Computed values

Calculations on CuFe2Zr3 (P4/mmm, No. 123) with RPA@r2SCAN yield a formation energy of -0.2 eV per atom.

Calculations on gallium orthovanadate (GaVO4) (I4_1/amd, No. 141) with DFT (PBEsol) yield a lowest optical phonon at the zone centre (negative if imaginary) of 108.7 cm⁻¹, a mean electronic relative permittivity of 4.708, an onset of strong absorption (10 per μm) of 3.341 eV, a reflectance at 589 nm of 18.99 %, a refractive index at 589 nm of 2.545 and an extinction coefficient at 589 nm of 0.000.

With DFT (PBEsol), we obtain for Sn2NiCu3Au2 (Amm2, No. 38) a formation energy of 0.0 eV per atom.

Calculations on Nb4ZnC2As (P-6m2) (+0.75% biaxial strain in the (0001) plane) with r2SCAN meta-GGA yield a volume of 15 Å³ per atom.